| Formula | Symmetry | Method | Remark | Heat of formation [eV/atom] |
|---|---|---|---|---|
| SnAg2SeSTe | Cc | SOGGA | - | -0.13 |
| SnZnTi6 | Pm-3 | BEEF-vdW | - | -0.17 |
| InPdSb | P3m1 | DFT-PBEsol | - | -0.25 |
| B3AlN3As | Cm | DFT-r2SCAN | - | -0.64 |
| In7As2Sb5 | R3m | MS2 | doubtful: it includes the strain energy of another functional's geometry | -0.10 |
| LiMgAs | F-43m | MS2 | - | -0.79 |
| PbRh4Y4Si3 | I4mm | r2SCAN+SOC | - | -0.94 |
| NiRh2CoLa2 | C2/m | DFT-r2SCAN | - | -0.41 |
| Ti4CN3 | Pmmm | optB88-vdW | - | -1.75 |
| Ga4NAs2Sb | I-42m | MACE-MPA-0 (machine-learned potential) | - | -0.19 |
| CdPO2Cl | P21/m | DFT-r2SCAN | - | -1.41 |
| GaIn3As3Sb | Pm | DFT-PBEsol | - | -0.15 |
| Ca2K2SbAs | P4mm | DFT-PBEsol | - | -0.82 |
| ZrAg3NaSe4 | P-43m | DFT (LDA) | doubtful: it includes the strain energy of another functional's geometry | -0.64 |
| InKS2 | I-4m2 | WC | doubtful: it includes the strain energy of another functional's geometry | -0.92 |
| ordered BeTe0.25S0.75 | Pm | r2SCAN+D3(BJ) | - | -0.89 |
| ordered TaTe1.25Se0.75 | Cm | DFT-r2SCAN | doubtful: it includes the strain energy of another functional's geometry | -0.57 |
| Al2Au3PdZr2 | P3m1 | DFT-HSE06 | - | -0.72 |
| CsKSn2O3 | C2 | DFT-HSE06 | - | -1.40 |
| HfScB4 | Immm | DFT-r2SCAN | - | -1.01 |
| magnesium hexafluorotitanate (MgTiF6) | Fm-3m | DFT (LDA) | doubtful: it includes the strain energy of another functional's geometry | -3.71 |
| Al5Ag3 | Amm2 | r2SCAN+SOC | - | 0.01 |
| ordered CdSe0.25Te0.75 | Cmmm | DFT-HSE06 | - | -0.42 |
| Lu2SbTe | P4/mmm | DFT-PBEsol | - | -1.11 |
| Y2BaSi6 | R-3m | PET-OMat-S (machine-learned potential) | - | -0.39 |
| ordered Cs0.2K0.8H | C2/m | SOGGA | doubtful: it includes the strain energy of another functional's geometry | -0.17 |
| In2NP | P3m1 | DFT-r2SCAN | - | -0.06 |
| TaRbSCl4 | C2 | r2SCAN+D3(BJ)+SOC | - | -1.77 |
| TaTl2NaO4 | Cm | DFT-PBEsol | - | -1.83 |
| GaAuTe2 | P1 | DFT (LDA) | doubtful: it includes the strain energy of another functional's geometry | -0.11 |
| BiTe2 | C2/m | DFT-r2SCAN | - | -0.16 |
| Ti2GeSi2 | Immm | LAK | - | -0.36 |